{"formula": "Si: silicon with 3 B added and 1 Si removed, in charge state −1, structure 51d5ba", "xc": "PBEsol", "E − E_start [eV]": 0.00}